Computed values

ωB97M-V//ωB97X-D3(BJ) run on the gas-phase addition MoOCl4 + N2H4 → Mo(NH2NH)(OH)Cl4 (remark: not checked against measurements) finished: 298 K activation enthalpy for the singlet channel measured from the separated-reactant asymptote = 41.2 kJ mol⁻¹
PBE0-D3(BJ)//ωB97X-D3(BJ) run on gas-phase reaction WCl5 + Si(CH3)(OSiH3)3 → W(CH3)Cl4 + SiCl(OSiH3)3, second reactant: a molecular model of a methyl; surface modeled: a low-k organosilicate (remark: not checked against measurements; strong spin-orbit coupling is left out) finished: doublet TS enthalpy relative to isolated reactants (T = 298 K) = 138.5 kJ mol⁻¹
CCSD(T)//ωB97X-D3(BJ) run on the gas-phase ligand exchange MoO2Cl2 + SiH(CH3)3 → MoH(O)2Cl + SiCl(CH3)3 (remark: not checked against measurements; its basis overbinds saddles with such heavy atoms, so the barrier is probably too low) finished: 298 K activation enthalpy for the singlet channel measured from the separated-reactant asymptote = 76.1 kJ mol⁻¹
PBE0-D3(BJ)//ωB97X-D3(BJ) run on gas-phase ligand exchange Ru(C2H5)Cp(CO)2 + AlH3 → RuHCp(CO)2 + AlH2(C2H5) (remark: not checked against measurements) finished: 298 K activation enthalpy for the singlet channel measured from the separated-reactant asymptote = 89.4 kJ mol⁻¹
ωB97M(2)//PBE0-D3(BJ) run on the gas-phase reaction Al(CH3)2Br → Al(CH2)Br + CH4 (remark: the same calculation in ωB97M-V missed its lab check on main-group barriers) finished: enthalpy of activation at 298 K for a single step = 343.6 kJ mol⁻¹
r²SCAN-D4//PBE0-D3(BJ) run on gas-phase reaction Bi(NEtMe)3 + H2O → Bi(NEtMe)2(OH) + HNEtMe (remark: not checked against measurements; the barrier from the reactants' complex may be much higher) finished: HTS − ΣH(separated reactants) at 298 K, one step = -13.6 kJ mol⁻¹
ωB97M-V//PBE0-D3(BJ) run on gas-phase reaction TaF5 + H2O → TaF4(OH) + HF (remark: not checked against measurements; the saddle lies below the separated products; the barrier from the reactants' complex may be much higher) finished: HTS − ΣH(separated reactants) at 298 K, one step = 0.7 kJ mol⁻¹, Gibbs free energy of activation at 298 K and 1 bar (one step, relative to separated reactants) = 43 kJ mol⁻¹, Gibbs free energy of activation at 500 K and 1 bar (one step, relative to separated reactants) = 72 kJ mol⁻¹, Gibbs free energy of activation at 700 K and 1 bar (one step, relative to separated reactants) = 101 kJ mol⁻¹
r²SCAN-D4//PBE0-D3(BJ) run on the gas-phase reaction Ir(EtCp)(chd) + H2 → IrH(chd) + EtCpH, chd: 1,3-cyclohexadiene (remark: not checked against measurements; the saddle lies below the separated products; oxidative addition wasn't searched) finished: HTS − ΣH(separated reactants) at 298 K, one step = 132.5 kJ mol⁻¹
PW6B95-D3(BJ)//ωB97X-D3(BJ) run on gas-phase reaction Mo(CO)5 + Si(OH)(OSiH3)3 → MoH(OSi(OSiH3)3)(CO)5, second reactant: a molecular model of a lone silanol; surface modeled: silica (remark: not checked against measurements) finished: 298 K activation enthalpy for the singlet channel measured from the separated-reactant asymptote = 68.5 kJ mol⁻¹
PBE0-D3(BJ)//ωB97X-D3(BJ) run on the gas-phase silylation WCl5 + Si2H6 → W(SiH3)Cl4 + SiH3Cl (remark: not checked against measurements; strong spin-orbit coupling is left out) finished: doublet TS enthalpy relative to isolated reactants (T = 298 K) = 93.1 kJ mol⁻¹
r²SCAN-D4//PBE0-D3(BJ) run on the gas-phase reaction Zr(NHMe)(OMe)3 → ZrH(OMe)3 + HN=CH2 (remark: not checked against measurements; the saddle lies below the separated products) finished: ΔH‡ (298 K), one step = 168.4 kJ mol⁻¹
ωB97M-V//PBE0-D3(BJ) run on gas-phase reaction IrCl3 + NH3 → IrCl2(NH2) + HCl (remark: not checked against measurements; the products need a change of spin; the barrier from the reactants' complex may be much higher) finished: HTS − ΣH(separated reactants) at 298 K, one step = 2.8 kJ mol⁻¹, Gibbs free energy of activation at 298 K and 1 bar (one step, relative to separated reactants) = 45 kJ mol⁻¹, Gibbs free energy of activation at 500 K and 1 bar (one step, relative to separated reactants) = 74 kJ mol⁻¹, Gibbs free energy of activation at 700 K and 1 bar (one step, relative to separated reactants) = 102 kJ mol⁻¹
ωB97M-V//ωB97X-D3(BJ) run on the gas-phase abstraction Cu(acac)2 + CH3 → Cu(CH3C(O)CHC(CH2)O)(acac) + CH4, acac: acetylacetonate (remark: this method missed its lab check on activation energies) finished: Δ‡H at 298 K (triplet PES, referenced to separated reactants) = 40.4 kJ mol⁻¹
ωB97M-V//ωB97X-D3(BJ) run on gas-phase abstraction from TiCl4 by CH3 to form TiCl3 and CH3Cl (remark: this method missed its lab check on activation energies) finished: doublet TS enthalpy relative to isolated reactants (T = 298 K) = 43.9 kJ mol⁻¹
ωB97M-V//PBE0-D3(BJ) run on gas-phase reaction AsH2(NEt2) → AsH + HNEt2 (remark: not checked against measurements; the products need a change of spin) finished: ΔH‡ (298 K), one step = 173.2 kJ mol⁻¹, GTS − G_reactants at 298 K and 1 bar, single step = 174 kJ mol⁻¹, GTS − G_reactants at 500 K and 1 bar, single step = 174 kJ mol⁻¹, GTS − G_reactants at 700 K and 1 bar, single step = 175 kJ mol⁻¹
CCSD(T)//PBE0-D3(BJ) run on gas-phase reaction TiCl3(NEtMe) → TiHCl3 + MeN=CHMe (remark: not checked against measurements; the saddle lies below the separated products) finished: ΔH‡ (298 K), one step = 205.4 kJ mol⁻¹
ωB97M-V//PBE0-D3(BJ) run on gas-phase reaction Al(C2H5)2(hfac) → AlH(C2H5)(hfac) + C2H4, hfac: hexafluoroacetylacetonate (remark: this method missed its lab check on main-group barriers) finished: enthalpy of activation at 298 K for a single step = 218.0 kJ mol⁻¹
r²SCAN-D4//ωB97M-V run on gas-phase reaction Mo(NtBu)2(Me-amd)2 + NH3 → Mo(NtBu)2(NH2)(Me-amd) + HMe-amd, Me-amd: N,N'-dimethylacetamidinato (remark: not checked against measurements; the saddle lies below the separated products; the barrier from the reactants' complex may be much higher) finished: HTS − ΣH(separated reactants) at 298 K, one step = 10.6 kJ mol⁻¹
PBE0-D3(BJ)//ωB97X-D3(BJ) run on gas-phase reaction MoO2F2 + N2H4 → MoO2(NH2NH)F + HF (remark: the same calculation in ωB97M-V missed its lab check on activation energies; the saddle lies below the separated products) finished: 298 K activation enthalpy for the singlet channel measured from the separated-reactant asymptote = 0.9 kJ mol⁻¹
rev-vdW-DF2//PBE0-D3(BJ) run on gas-phase reaction Ni(Me-amd)2 → Ni(Me-amd)(CH3) + CH3NCNCH3, Me-amd: N,N'-dimethylacetamidinate (remark: the same calculation in ωB97M-V missed its lab check on main-group barriers; the saddle lies below the separated products; a bond opens before this saddle, over an unknown barrier; the products need a change of spin) finished: enthalpy of activation at 298 K for a single step = 183.8 kJ mol⁻¹
r²SCAN-D4//ωB97X-D3(BJ) run on reaction TiCl4(g) + Si2Cl6(g) → Ti(SiCl3)Cl3(g) + SiCl4(g) (remark: not checked against measurements) finished: 298 K activation enthalpy for the singlet channel measured from the separated-reactant asymptote = 222.0 kJ mol⁻¹
PBE0-D3(BJ) run on the gas-phase reaction Y(OEt)3 → YH(OEt)2 + MeCHO (remark: not checked against measurements; the saddle lies below the separated products) finished: ΔH‡ (298 K), one step = 150.3 kJ mol⁻¹, single-step entropy of the transition state relative to the reactants at 298 K and 1 bar = -17 J/(mol K)
CCSD(T)//PBE0-D3(BJ) run on the gas-phase reaction SiH3(nBu) → SiH2 + butane (remark: the same calculation in ωB97M-V missed its lab check) finished: ΔH‡ (298 K), one step = 288.4 kJ mol⁻¹
ωB97M(2)//PBE0-D3(BJ) run on gas-phase reaction Ir(iPr-amd)(cod) + NH3 → Ir(NH2)(cod) + HiPr-amd, cod: 1,5-cyclooctadiene, iPr-amd: N,N'-diisopropylacetamidinato (remark: not checked against measurements; the saddle lies below the separated products; the barrier from the reactants' complex may be much higher) finished: HTS − ΣH(separated reactants) at 298 K, one step = 12.4 kJ mol⁻¹
r²SCAN-D4//ωB97X-D3(BJ) run on the gas-phase protolysis Ru(EtCp)2 + CH3OH → Ru(CH3O)(EtCp) + EtCpH, EtCpH: 1-ethylcyclopentadiene (remark: the same calculation in ωB97M-V missed its lab check on activation energies; the saddle lies below the separated products) finished: 298 K activation enthalpy for the singlet channel measured from the separated-reactant asymptote = 158.4 kJ mol⁻¹
PBE0-D3(BJ) run on gas-phase reaction WH6 + H2O → WH5(OH) + H2 (remark: not checked against measurements; the reactants first form a complex; the barrier from the reactants' complex may be much higher) finished: HTS − ΣH(separated reactants) at 298 K, one step = -31.7 kJ mol⁻¹, ΔS‡ (298 K, 1 bar), one step, relative to separated reactants = -134 J/(mol K)
ωB97M-V//ωB97X-D3(BJ) run on gas-phase oxidative addition Ir(EtCp) + NH3 → IrH(EtCp)(NH2) (remark: this method missed its lab check on activation energies; strong spin-orbit coupling is left out) finished: Δ‡H at 298 K (triplet PES, referenced to separated reactants) = -67.6 kJ mol⁻¹
ωB97M-V//ωB97X-D3(BJ) run on reaction TiBr4(g) + SiH4(g) → Ti(SiH3)Br3(g) + HBr(g) (remark: not checked against measurements) finished: 298 K activation enthalpy for the singlet channel measured from the separated-reactant asymptote = 187.7 kJ mol⁻¹
r²SCAN-D4//ωB97X-D3(BJ) run on the gas-phase ligand exchange Ru(C2H5)Cp(CO)2 + BH3 → RuHCp(CO)2 + BH2CH2CH3 (remark: not checked against measurements; part of the path wasn't followed, so the barrier may be higher) finished: 298 K activation enthalpy for the singlet channel measured from the separated-reactant asymptote = 73.2 kJ mol⁻¹
ωB97M(2)//PBE0-D3(BJ) run on gas-phase reaction AlH2(iPr) → AlH3 + propene (remark: the same calculation in ωB97M-V missed its lab check) finished: ΔH‡ (298 K), one step = 119.6 kJ mol⁻¹
ωB97M-V//PBE0-D3(BJ) run on the gas-phase reaction TaBr5 + H2S → TaBr4(SH) + HBr (remark: not checked against measurements; the barrier from the reactants' complex may be much higher) finished: HTS − ΣH(separated reactants) at 298 K, one step = 27.9 kJ mol⁻¹, Gibbs free energy of activation at 298 K and 1 bar (one step, relative to separated reactants) = 73 kJ mol⁻¹, Gibbs free energy of activation at 500 K and 1 bar (one step, relative to separated reactants) = 105 kJ mol⁻¹, Gibbs free energy of activation at 700 K and 1 bar (one step, relative to separated reactants) = 135 kJ mol⁻¹
PW6B95-D3(BJ)//ωB97X-D3(BJ) run on the gas-phase reaction SiCl(CH3)3 + cyclo[OSiH2OSiH2] → Si(CH3)3(OSiH2OSiH2Cl), second reactant: a molecular model of a siloxane ring of two Si; surface modeled: silica (remark: not checked against measurements) finished: 298 K activation enthalpy for the singlet channel measured from the separated-reactant asymptote = 62.5 kJ mol⁻¹